Compound; Symmetry; System; Theory; Remark; Result
NaLiTaNbO6; R3; -; DFT (PBEsol); doubtful; hole mass (harmonic mean over directions) 2.265 m_e
ordered W0.25Mo0.75S2; Cm; 2D sheet, 1 monolayer; PBE+D3(BJ); -; hole mass (harmonic mean over directions) 0.535 m_e
BiSi2NbO8; I-4m2; -; r2SCAN meta-GGA; -; hole mass (harmonic mean over directions) 0.578 m_e
ordered AlAs0.25P0.75; P-43m; -; DFT (PBE); -; "hole mass (harmonic mean over directions) 0.313 m_e; shear modulus (Hill average) 44.99 GPa; Young's modulus (Hill average) 113.4 GPa; highest zone-centre vibration of the computed cell 415.5 cm⁻¹; energy of mixing from AlP and AlAs in the F-43m structure 6.092 meV/atom; Poisson's ratio (Hill average) 0.260"
CsAlS2; C2/c; -; SCAN; -; hole mass (harmonic mean over directions) 1.918 m_e
In2Ga3AlAsP5; Cm; -; rSCAN; -; hole mass (harmonic mean over directions) 0.274 m_e
K3S2O; P3; -; DFT (PBE); doubtful; hole mass (harmonic mean over directions) 3.685 m_e
Mg2SnS3; Immm; -; optB86b-vdW; -; hole mass (harmonic mean over directions) 0.237 m_e
Hf4Ni4Pb3Si; P-43m; -; DFT (PBEsol); -; "hole mass (harmonic mean over directions) 0.545 m_e; highest zone-centre vibration of the computed cell 285.1 cm⁻¹; energy of mixing from HfNiSi and HfNiPb in the F-43m structure 30.32 meV/atom"
InGa3AlP4As; Cm; -; r2SCAN meta-GGA; -; "hole mass (harmonic mean over directions) 0.249 m_e; energy of mixing from Ga4AlP4As and In4AlP4As in the Cm structure 9.217 meV/atom"
HfZrGe2O8; I-4m2; -; RPBE; -; hole mass (harmonic mean over directions) 2.507 m_e
InGa2AlP4; Amm2; -; r2SCAN meta-GGA; -; hole mass (harmonic mean over directions) 0.271 m_e